Computed values

[HSE06] ordered Cu2Cd0.5Zn0.5SnS4 (P-42m), biaxial ε∥ = +1%, (001) plane: calculated lowest direct band-gap energy E_dir = 1.063 eV